Calculated properties

r2SCAN ΔSCF run on low-density a-InGaZnO4 (ρ = 5.53 g/cm³), In atom (neighbours O at 2.04, 2.07, 2.13 and 2.14 Å; nearest metal Ga at 3.05 Å; 2.18 Å from the defect) at an O vacancy (charge +2; the missing O was bonded to 1 In, 1 Ga and 1 Zn; nearest metals Ga at 1.8 Å, Zn at 1.8 Å, In at 2.2 Å, Zn at 2.8 Å and Zn at 3.3 Å) (remark: not checked against measurements; a learned potential made the glass; without the cell's charged background, about 0.2 eV higher per unit of positive charge) finished: indium 3d core-level binding energy minus its mean value in the film without defects = 0.70 eV
transition-state theory on ωB97M-V//r2SCAN+rVV10 run on a-SiO2 with an OH site density of 4.1 sites/nm², reaction O-H* + RuCp2 → O-Ru(C5H5)* + CpH (RuCp2 = bis(cyclopentadienyl)ruthenium) at a full inhibitor layer of (dimethylamino)trimethylsilane (bound by SiMe3(NMe2) + H* → SiC3H9* + C2H7N; 2.8 per nm²), less one molecule per cell,, 1.45 nm² cell, gas at 10 Pa (remark: not checked against measurements; one patch of a glass that a learned potential made; the slab has a lower form; with estimated vibrations) finished: Arrhenius activation energy Ea with the adsorbed state as initial state, T = 250 °C = 2.43 eV, decadic logarithm of the rate coefficient in s⁻¹ for reaction out of the adsorbed state at 250 °C = -11.8, log10(k_rev/s⁻¹) at 250 °C = 2.6, Ea for desorption of the gaseous product (Arrhenius, 250 °C) = 1.28 eV, log10[k_des(product) (s⁻¹)] at 250 °C = 5.7, log10 γ (γ = reaction probability per collision) at 250 °C = -21.7